Calculated properties

r²SCAN predicts that Sr3Cu2O5 in Immm has a minimum Cu–O interatomic distance of 1.95 Å and a minimum Sr–O interatomic distance of 2.52 Å.

r2SCAN+rVV10 predicts that F6 Hf1 In2 in C2/m has a minimum Hf–F interatomic distance of 1.99 Å and a minimum In–F interatomic distance of 2.50 Å.

r²SCAN predicts that In1 Ni4 Zr1 in F-43m has a first-neighbor distance r(Ni–Ni) of 2.42 Å, a minimum Ni–In interatomic distance of 2.84 Å and a minimum Zr–Ni interatomic distance of 2.85 Å.

r²SCAN gives Cd1 Cu2 O4 in I4_1/a a minimum Cu–O interatomic distance of 1.83 Å and a minimum Cd–O interatomic distance of 2.39 Å.

r²SCAN gives Ba1 O11 V6 in P6_3/mmc a minimum V–O interatomic distance of 1.84 Å and a minimum Ba–O interatomic distance of 2.79 Å.

r2SCAN+rVV10 predicts that Ba4 Rh1 Se1 in C2/m has a minimum Ba–Rh interatomic distance of 2.99 Å and a minimum Ba–Se interatomic distance of 3.24 Å.

r2SCAN+rVV10 gives ordered ZnTe0.5Se0.5 in P3m1 a minimum Zn–Se interatomic distance of 2.44 Å and a minimum Zn–Te interatomic distance of 2.59 Å.

r²SCAN predicts that PbFCl-type samarium oxychloride has a minimum Sm–O interatomic distance of 2.31 Å and a minimum Sm–Cl interatomic distance of 3.08 Å.

r2SCAN+U gives iron(II) pyrophosphate in P-1 a minimum P–O interatomic distance of 1.52 Å and a minimum Fe–O interatomic distance of 2.01 Å.

r²SCAN gives indium titanate in Pnma a minimum Ti–O interatomic distance of 1.81 Å and a minimum In–O interatomic distance of 2.12 Å.

r2SCAN+rVV10 predicts that ordered CdTe0.75Se0.25 in Pmm2 has a minimum Cd–Se interatomic distance of 2.66 Å and a minimum Cd–Te interatomic distance of 2.80 Å.

r2SCAN+rVV10 predicts that Bi2 C1 Nb2 in R-3m has a minimum Nb–C interatomic distance of 2.21 Å and a minimum Nb–Bi interatomic distance of 3.08 Å.

r2SCAN+rVV10 gives Cd4Te3S in Pmm2 a minimum Cd–S interatomic distance of 2.56 Å and a minimum Cd–Te interatomic distance of 2.79 Å.

r2SCAN+rVV10 predicts that H1 I1 Te1 Th1 in R3m has a minimum Th–H interatomic distance of 2.41 Å, a minimum Th–Te interatomic distance of 3.11 Å and a minimum H–I interatomic distance of 3.19 Å.

r2SCAN+rVV10 predicts that Ca3 Cu2 I2 O4 in I4/mmm has a minimum Cu–O interatomic distance of 1.94 Å, a minimum Ca–O interatomic distance of 2.45 Å and a minimum Ca–I interatomic distance of 3.22 Å.

r²SCAN predicts that bixbyite indium(III) oxide has a minimum In–O interatomic distance of 2.14 Å.

r2SCAN+rVV10 predicts that As2 Ba6 Pt1 in C2/m has a minimum Ba–Pt interatomic distance of 3.12 Å and a minimum Ba–As interatomic distance of 3.20 Å.

r2SCAN+U gives cubic BaFeO3 in Pm-3m a minimum Fe–O interatomic distance of 1.98 Å and a minimum Ba–O interatomic distance of 2.80 Å.

r2SCAN+rVV10 predicts that K2NaH2IO6·4H2O in P-1 has a minimum H–O interatomic distance of 0.97 Å, a minimum I–O interatomic distance of 1.83 Å, a minimum Na–O interatomic distance of 2.30 Å and a minimum K–O interatomic distance of 2.65 Å.

r2SCAN+rVV10 predicts that I2 Nb1 Se2 in C2/m has a first-neighbor distance r(Se–Se) of 2.29 Å, a minimum Nb–Se interatomic distance of 2.62 Å and a minimum Nb–I interatomic distance of 2.98 Å.

r²SCAN predicts that B1 La1 N2 in P-1 has a minimum B–N interatomic distance of 1.44 Å and a minimum La–N interatomic distance of 2.40 Å.

r2SCAN+rVV10 predicts that stannite-type Cu2CdSiTe4 has a minimum Si–Te interatomic distance of 2.55 Å, a minimum Cu–Te interatomic distance of 2.56 Å and a minimum Cd–Te interatomic distance of 2.83 Å.

r²SCAN predicts that Mg4Pt15Sb in P4/mmm has a minimum Mg–Pt interatomic distance of 2.76 Å, a first-neighbor distance r(Pt–Pt) of 2.77 Å and a minimum Pt–Sb interatomic distance of 2.79 Å.

r²SCAN gives cubic scandium dodecaboride a first-neighbor distance r(B–B) of 1.69 Å and a minimum Sc–B interatomic distance of 2.75 Å.